Relaxed structures from a DFT study of W substituting for Ru at the Σ7 (321)[-111] symmetric tilt grain boundary in CsCl-type RuAl

They can include metastable forms and reference structures, such as a clean host or a free molecule. Learned potentials proposed many of the starting structures, and made any amorphous part.

A slab (Al90Ru89W, net moment 6.8 μB), relaxed in r2SCAN with the first 24 atoms held:
180
Lattice="8.6113 -6.4441 0 6.889 6.4441 0 0 0 36.19" pbc="T T F"
Al 6.046 -1.102 15.931
Al 11.212 -1.102 15.931
Al 7.768 5.342 15.931
Ru 3.434 -1.059 16.024
Ru 8.601 -1.059 16.024
Ru 13.768 -1.059 16.024
Ru 1.659 0.991 17.229
Ru 6.826 0.991 17.229
Ru 11.992 0.991 17.229
Al 7.652 -5.491 17.29
Al 4.207 0.953 17.29
Al 9.374 0.953 17.29
Ru 6.867 -3.093 17.421
Ru 12.033 -3.093 17.421
Ru 8.589 3.351 17.421
Al 4.282 -3.061 17.555
Al 9.449 -3.061 17.555
Al 6.005 3.383 17.555
Ru 3.332 -0.911 18.633
Ru 8.499 -0.911 18.633
Ru 13.665 -0.911 18.633
Al 5.945 -0.894 18.704
Al 11.111 -0.894 18.704
Al 7.667 5.55 18.704
Al 7.63 -5.663 6.505
Al 4.186 0.781 6.505
Al 9.353 0.781 6.505
Ru 1.624 0.767 6.578
Ru 6.79 0.767 6.578
Ru 11.957 0.767 6.578
Ru 5.245 -1.435 7.225
Ru 10.412 -1.435 7.225
Ru 6.968 5.009 7.225
Al 2.676 -1.514 7.281
Al 7.843 -1.514 7.281
Al 13.01 -1.514 7.281
Ru 8.779 -3.811 7.875
Ru 5.334 2.633 7.875
Ru 10.501 2.633 7.875
Al 6.173 -3.742 7.994
Al 11.34 -3.742 7.993
Al 7.896 2.702 7.994
Ru 3.469 0.365 8.843
Ru 8.636 0.365 8.843
Ru 13.802 0.365 8.843
Al 0.884 0.329 8.906
Al 6.051 0.329 8.906
Al 11.217 0.329 8.906
Ru 6.952 -1.952 9.628
Ru 12.119 -1.952 9.628
Al 4.36 -1.943 9.614
Al 9.527 -1.943 9.614
Al 6.082 4.501 9.615
Ru 8.674 4.492 9.628
Al 7.852 -4.229 10.344
Al 4.407 2.216 10.344
Al 9.574 2.216 10.344
Ru 10.421 -4.228 10.375
Ru 6.976 2.216 10.375
Ru 12.143 2.216 10.375
Al 2.619 -0.106 11.22
Ru 5.199 -0.101 11.215
Al 7.785 -0.106 11.22
Ru 10.366 -0.101 11.215
Al 12.952 -0.106 11.22
Ru 6.921 6.343 11.215
Ru 3.467 -2.401 12.016
Al 6.038 -2.399 12.049
Ru 8.634 -2.401 12.016
Al 11.204 -2.399 12.049
Ru 5.189 4.042 12.016
Al 7.76 4.045 12.049
Al 9.552 -4.683 12.733
Al 6.108 1.761 12.733
Al 11.275 1.761 12.733
Ru 6.961 -4.679 12.75
Ru 3.517 1.765 12.75
Ru 8.684 1.765 12.75
Ru 1.738 -0.558 13.602
Al 4.333 -0.571 13.589
Ru 6.905 -0.558 13.601
Al 9.499 -0.571 13.589
Ru 12.071 -0.559 13.601
Al 14.666 -0.571 13.589
Al 7.702 -2.863 14.444
Al 4.257 3.582 14.444
Al 9.424 3.582 14.444
Ru 5.109 -2.897 14.513
Ru 10.276 -2.896 14.514
Ru 6.831 3.547 14.514
Al 2.777 1.298 15.032
Al 7.944 1.297 15.031
Al 13.111 1.297 15.032
Ru 8.77 -5.15 15.141
Ru 5.326 1.294 15.142
Ru 10.493 1.294 15.142
Ru 8.638 -4.947 19.432
Ru 5.196 1.494 19.431
Ru 10.363 1.496 19.433
Al 2.628 1.496 19.507
Al 7.794 1.491 19.511
Al 12.962 1.494 19.515
Ru 6.789 3.754 20.146
Ru 5.065 -2.687 20.154
Al 7.635 -2.707 20.169
Ru 10.234 -2.686 20.151
Al 4.193 3.738 20.17
Al 9.358 3.735 20.168
Ru 1.689 -0.38 21.02
Al 4.284 -0.355 21.034
Ru 6.856 -0.379 21.031
Al 9.45 -0.358 21.032
Ru 12.023 -0.381 21.025
Al 14.614 -0.357 21.027
Ru 6.867 -4.505 21.844
Al 9.452 -4.521 21.831
Ru 3.422 1.939 21.826
Al 6.005 1.922 21.842
Ru 8.585 1.933 21.834
Al 11.172 1.916 21.845
Ru 3.393 -2.222 22.57
Al 5.967 -2.215 22.587
Ru 8.557 -2.218 22.571
Al 11.14 -2.213 22.591
Ru 5.119 4.227 22.569
Al 7.685 4.222 22.564
Ru 8.576 -6.352 23.425
Al 2.554 0.085 23.398
Ru 5.138 0.089 23.439
Al 7.726 0.08 23.435
Ru 10.298 0.078 23.434
Al 12.88 0.071 23.414
Ru 10.306 -4.06 24.193
Al 7.743 -4.026 24.246
Al 4.285 2.408 24.207
Ru 6.863 2.381 24.216
Al 9.447 2.373 24.22
Ru 12.036 2.379 24.217
Ru 8.556 4.679 24.942
Al 4.256 -1.789 24.968
Ru 6.824 -1.754 25.006
Al 9.407 -1.776 24.957
Ru 11.981 -1.75 25.043
Al 5.969 4.686 24.963
Ru 3.455 0.507 25.78
Al 0.855 0.578 25.819
Al 11.182 0.56 25.816
Ru 13.766 0.568 25.789
Ru 8.62 0.494 25.863
Al 6.034 0.563 25.866
Al 11.211 -3.722 26.5
Al 6.003 -3.601 26.62
Al 7.73 2.829 26.6
Ru 10.313 2.841 26.585
Ru 5.144 2.862 26.598
Ru 8.651 -3.53 26.683
Al 2.483 -1.334 27.267
Al 7.545 -1.307 27.348
Al 13.024 -1.264 27.338
Ru 6.895 5.157 27.316
Ru 5.021 -1.271 27.441
W 10.291 -1.427 27.658
Al 7.719 -5.469 28.168
Ru 11.994 0.918 28.246
Al 4.312 1.136 28.179
Al 9.404 1.151 28.214
Ru 1.785 0.985 28.265
Ru 6.89 1.032 28.324
Ru 11.8 -2.901 28.873
Al 11.185 3.182 28.947
Al 5.999 3.355 28.926
Ru 6.832 -3.167 29.003
Ru 8.592 3.396 29.003
Al 9.294 -3.491 29.253
Ru 8.893 -0.984 29.517
Ru 3.514 -0.911 29.556
Al 6.149 -0.884 29.702
Ru 13.777 -0.871 29.729
Al 7.706 5.632 29.655
Al 11.353 -0.653 30.085

A slab (Al90Ru89W, net moment 6 μB), relaxed in r2SCAN with the first 24 atoms held:
180
Lattice="8.6113 -6.4441 0 6.889 6.4441 0 0 0 36.19" pbc="T T F"
Al 6.046 -1.102 15.931
Al 11.212 -1.102 15.931
Al 7.768 5.342 15.931
Ru 3.434 -1.059 16.024
Ru 8.601 -1.059 16.024
Ru 13.768 -1.059 16.024
Ru 1.659 0.991 17.229
Ru 6.826 0.991 17.229
Ru 11.992 0.991 17.229
Al 7.652 -5.491 17.29
Al 4.207 0.953 17.29
Al 9.374 0.953 17.29
Ru 6.867 -3.093 17.421
Ru 12.033 -3.093 17.421
Ru 8.589 3.351 17.421
Al 4.282 -3.061 17.555
Al 9.449 -3.061 17.555
Al 6.005 3.383 17.555
Ru 3.332 -0.911 18.633
Ru 8.499 -0.911 18.633
Ru 13.665 -0.911 18.633
Al 5.945 -0.894 18.704
Al 11.111 -0.894 18.704
Al 7.667 5.55 18.704
Al 7.631 -5.663 6.506
Al 4.186 0.781 6.506
Al 9.353 0.781 6.506
Ru 1.624 0.767 6.578
Ru 6.791 0.766 6.578
Ru 11.958 0.767 6.578
Ru 5.246 -1.435 7.225
Ru 10.413 -1.435 7.225
Ru 6.968 5.009 7.225
Al 2.677 -1.514 7.281
Al 7.844 -1.514 7.281
Al 13.01 -1.514 7.281
Ru 8.779 -3.811 7.876
Ru 5.334 2.633 7.876
Ru 10.501 2.633 7.876
Al 6.173 -3.742 7.994
Al 11.34 -3.742 7.994
Al 7.895 2.703 7.994
Ru 3.469 0.365 8.844
Ru 8.635 0.365 8.843
Ru 13.802 0.365 8.844
Al 0.883 0.329 8.906
Al 6.05 0.329 8.906
Al 11.217 0.329 8.906
Ru 6.952 -1.952 9.628
Ru 12.119 -1.952 9.628
Al 4.36 -1.943 9.615
Al 9.527 -1.943 9.615
Al 6.082 4.501 9.615
Ru 8.674 4.492 9.628
Al 7.852 -4.228 10.344
Al 4.407 2.216 10.344
Al 9.574 2.216 10.344
Ru 10.421 -4.228 10.375
Ru 6.976 2.216 10.375
Ru 12.143 2.216 10.375
Al 2.618 -0.106 11.221
Ru 5.199 -0.101 11.215
Al 7.785 -0.106 11.22
Ru 10.366 -0.101 11.215
Al 12.952 -0.106 11.221
Ru 6.921 6.343 11.215
Ru 3.467 -2.402 12.016
Al 6.038 -2.399 12.049
Ru 8.633 -2.401 12.016
Al 11.204 -2.399 12.049
Ru 5.189 4.043 12.016
Al 7.76 4.045 12.049
Al 9.552 -4.683 12.733
Al 6.108 1.762 12.733
Al 11.275 1.761 12.733
Ru 6.962 -4.679 12.751
Ru 3.517 1.765 12.75
Ru 8.684 1.765 12.75
Ru 1.738 -0.558 13.602
Al 4.332 -0.572 13.589
Ru 6.904 -0.558 13.601
Al 9.499 -0.571 13.589
Ru 12.071 -0.559 13.602
Al 14.666 -0.572 13.589
Al 7.701 -2.863 14.445
Al 4.257 3.581 14.444
Al 9.424 3.582 14.444
Ru 5.109 -2.897 14.515
Ru 10.276 -2.897 14.514
Ru 6.831 3.547 14.514
Al 2.778 1.297 15.032
Al 7.945 1.296 15.031
Al 13.111 1.297 15.032
Ru 8.771 -5.15 15.142
Ru 5.327 1.293 15.142
Ru 10.493 1.294 15.142
Ru 8.641 -4.948 19.432
Ru 5.196 1.496 19.431
Ru 10.363 1.496 19.434
Al 2.629 1.49 19.513
Al 7.794 1.488 19.51
Al 12.961 1.493 19.509
Ru 5.071 -2.689 20.147
Ru 10.24 -2.69 20.147
Al 7.642 -2.704 20.174
Al 4.197 3.737 20.175
Al 9.363 3.737 20.173
Ru 6.794 3.752 20.15
Ru 1.69 -0.381 21.033
Al 4.285 -0.359 21.031
Ru 6.856 -0.382 21.03
Al 9.447 -0.364 21.028
Ru 12.02 -0.379 21.03
Al 14.61 -0.365 21.012
Ru 6.867 -4.506 21.831
Al 9.455 -4.515 21.835
Ru 3.425 1.929 21.837
Al 6.006 1.923 21.843
Ru 8.59 1.93 21.828
Al 11.174 1.929 21.843
Ru 3.398 -2.21 22.576
Al 5.969 -2.22 22.584
Ru 8.563 -2.217 22.58
Al 11.132 -2.227 22.577
Ru 5.116 4.228 22.58
Al 7.694 4.213 22.583
Ru 8.572 -6.366 23.393
Al 2.562 0.087 23.442
Ru 5.129 0.087 23.442
Al 7.724 0.081 23.424
Ru 10.302 0.085 23.428
Al 12.895 0.102 23.411
Al 7.724 -4.056 24.22
Ru 10.301 -4.072 24.212
Al 4.273 2.38 24.223
Ru 6.854 2.375 24.218
Al 9.439 2.389 24.202
Ru 12.025 2.388 24.223
Al 4.252 -1.751 24.979
Ru 6.838 -1.763 24.99
Al 9.422 -1.772 24.975
Ru 12.035 -1.736 24.955
Al 5.995 4.682 24.989
Ru 8.576 4.682 24.978
Al 0.78 0.512 25.735
Al 6.034 0.549 25.842
Ru 8.597 0.539 25.824
Al 11.197 0.529 25.837
Ru 13.748 0.544 25.828
Ru 3.335 0.581 26.042
Al 11.184 -3.462 26.493
Ru 8.623 -3.65 26.626
Al 6.024 -3.602 26.613
Ru 5.147 2.829 26.601
Al 7.728 2.848 26.582
Ru 10.342 2.8 26.57
Al 2.536 -1.497 27.311
Al 7.696 -1.359 27.342
Ru 5.109 -1.289 27.361
Ru 10.282 -1.298 27.353
Al 12.871 -1.334 27.351
Ru 6.872 5.174 27.381
Al 7.777 -5.44 28.226
Al 9.602 1.016 28.194
W 2.032 0.985 28.252
Al 4.65 1.031 28.295
Ru 7.082 0.998 28.331
Ru 12.132 0.994 28.33
Ru 11.902 -3.303 28.927
Al 4.247 -3.129 28.942
Ru 6.816 -3.141 29.001
Al 9.351 -3.057 28.969
Al 5.97 3.321 28.955
Ru 8.558 3.288 28.983
Ru 3.2 -0.684 29.585
Al 5.929 -0.91 29.682
Al 11.07 -0.941 29.681
Ru 13.641 -0.878 29.676
Ru 8.492 -0.801 29.672
Al 7.55 5.467 29.777

A slab (Al90Ru89W, net moment 5.5 μB), relaxed in r2SCAN with the first 24 atoms held:
180
Lattice="8.6113 -6.4441 0 6.889 6.4441 0 0 0 36.19" pbc="T T F"
Al 6.046 -1.102 15.931
Al 11.212 -1.102 15.931
Al 7.768 5.342 15.931
Ru 3.434 -1.059 16.024
Ru 8.601 -1.059 16.024
Ru 13.768 -1.059 16.024
Ru 1.659 0.991 17.229
Ru 6.826 0.991 17.229
Ru 11.992 0.991 17.229
Al 7.652 -5.491 17.29
Al 4.207 0.953 17.29
Al 9.374 0.953 17.29
Ru 6.867 -3.093 17.421
Ru 12.033 -3.093 17.421
Ru 8.589 3.351 17.421
Al 4.282 -3.061 17.555
Al 9.449 -3.061 17.555
Al 6.005 3.383 17.555
Ru 3.332 -0.911 18.633
Ru 8.499 -0.911 18.633
Ru 13.665 -0.911 18.633
Al 5.945 -0.894 18.704
Al 11.111 -0.894 18.704
Al 7.667 5.55 18.704
Al 7.631 -5.663 6.506
Al 4.186 0.781 6.505
Al 9.353 0.781 6.506
Ru 1.624 0.767 6.578
Ru 6.791 0.767 6.578
Ru 11.958 0.767 6.578
Ru 5.246 -1.435 7.225
Ru 10.413 -1.435 7.225
Ru 6.968 5.009 7.225
Al 2.677 -1.514 7.281
Al 7.844 -1.514 7.281
Al 13.01 -1.515 7.281
Ru 8.779 -3.811 7.876
Ru 5.334 2.633 7.876
Ru 10.501 2.633 7.876
Al 6.173 -3.741 7.993
Al 11.34 -3.742 7.993
Al 7.896 2.703 7.994
Ru 3.469 0.365 8.843
Ru 8.635 0.365 8.843
Ru 13.802 0.365 8.843
Al 0.883 0.329 8.906
Al 6.05 0.329 8.906
Al 11.217 0.329 8.906
Ru 6.952 -1.952 9.628
Ru 12.119 -1.952 9.628
Al 4.36 -1.943 9.614
Al 9.527 -1.943 9.614
Al 6.082 4.501 9.614
Ru 8.674 4.492 9.628
Al 7.852 -4.229 10.344
Al 4.407 2.215 10.344
Al 9.574 2.215 10.344
Ru 10.421 -4.228 10.375
Ru 6.976 2.216 10.375
Ru 12.143 2.216 10.375
Al 2.619 -0.106 11.22
Ru 5.199 -0.101 11.215
Al 7.785 -0.106 11.22
Ru 10.366 -0.101 11.215
Al 12.952 -0.106 11.22
Ru 6.921 6.343 11.215
Ru 3.467 -2.402 12.016
Al 6.038 -2.399 12.049
Ru 8.634 -2.402 12.016
Al 11.204 -2.399 12.049
Ru 5.189 4.042 12.016
Al 7.76 4.045 12.049
Al 9.552 -4.683 12.733
Al 6.108 1.761 12.733
Al 11.275 1.761 12.733
Ru 6.962 -4.679 12.75
Ru 3.517 1.765 12.75
Ru 8.684 1.765 12.75
Ru 1.738 -0.558 13.601
Al 4.332 -0.572 13.589
Ru 6.904 -0.558 13.601
Al 9.499 -0.571 13.589
Ru 12.071 -0.558 13.602
Al 14.666 -0.572 13.588
Al 7.702 -2.863 14.444
Al 4.257 3.582 14.444
Al 9.424 3.582 14.444
Ru 5.109 -2.897 14.514
Ru 10.276 -2.897 14.514
Ru 6.831 3.547 14.514
Al 2.777 1.297 15.032
Al 7.944 1.297 15.032
Al 13.112 1.297 15.031
Ru 8.771 -5.151 15.141
Ru 5.326 1.293 15.141
Ru 10.493 1.294 15.142
Ru 8.635 -4.95 19.427
Ru 5.194 1.496 19.435
Ru 10.359 1.501 19.432
Al 2.627 1.495 19.511
Al 7.792 1.493 19.511
Al 12.958 1.498 19.506
Ru 10.237 -2.684 20.148
Ru 5.067 -2.685 20.155
Al 7.639 -2.706 20.171
Al 4.197 3.739 20.18
Al 9.358 3.738 20.171
Ru 6.791 3.756 20.151
Ru 1.689 -0.382 21.029
Al 4.284 -0.355 21.034
Ru 6.857 -0.378 21.028
Ru 12.023 -0.376 21.018
Al 14.614 -0.362 21.034
Al 9.453 -0.348 21.03
Ru 6.859 -4.507 21.83
Al 9.436 -4.524 21.804
Ru 3.417 1.934 21.839
Al 6.005 1.923 21.85
Ru 8.581 1.941 21.833
Al 11.166 1.917 21.84
Ru 3.399 -2.22 22.571
Al 5.973 -2.215 22.588
Ru 8.571 -2.203 22.57
Al 11.148 -2.205 22.581
Ru 5.127 4.222 22.585
Al 7.693 4.226 22.595
Ru 8.58 -6.352 23.437
Al 2.56 0.063 23.423
Ru 5.136 0.09 23.439
Al 7.719 0.088 23.421
Ru 10.293 0.085 23.442
Al 12.875 0.069 23.396
Ru 10.286 -4.08 24.145
Al 7.73 -4 24.191
Al 4.288 2.398 24.231
Ru 6.848 2.385 24.244
Al 9.44 2.395 24.213
Ru 12.023 2.375 24.21
Al 4.255 -1.773 24.97
Al 9.431 -1.773 25.004
Ru 12.009 -1.762 24.996
Ru 6.847 -1.743 24.992
Al 5.981 4.67 24.989
Ru 8.558 4.681 25.003
Ru 13.802 0.602 25.741
Ru 3.446 0.535 25.822
Ru 8.601 0.53 25.822
Al 11.184 0.54 25.845
Al 0.879 0.545 25.862
Al 6.027 0.574 25.865
Al 11.074 -3.687 26.4
Al 6 -3.607 26.587
Ru 8.584 -3.616 26.618
Al 7.719 2.823 26.626
Ru 10.307 2.833 26.583
Ru 5.016 2.885 26.78
Al 12.991 -1.096 27.202
Ru 5.156 -1.321 27.332
Al 7.735 -1.347 27.346
Al 2.566 -1.305 27.354
Ru 6.87 5.143 27.385
Ru 10.449 -1.45 27.523
Al 7.768 -5.455 28.203
Al 4.372 0.882 28.224
Al 9.517 1.014 28.164
Ru 6.96 0.948 28.325
Ru 12.088 1.006 28.298
Ru 1.852 1.133 28.395
W 12.028 -2.961 28.754
Al 4.297 -3.147 28.915
Ru 6.809 -3.16 28.986
Al 9.269 -3.155 29.044
Al 6.192 3.236 29.021
Ru 8.653 3.327 28.993
Ru 13.479 -1.146 29.66
Ru 3.331 -0.915 29.698
Al 5.872 -0.931 29.711
Ru 8.459 -0.797 29.661
Al 7.651 5.586 29.676
Al 10.966 -0.597 29.886
